ordered Sn₀.₄Ge₀.₆ [Cm], (001) in-plane biaxial strain of +0.75% / r²SCAN / average volume per atom 27.8 Å³/atom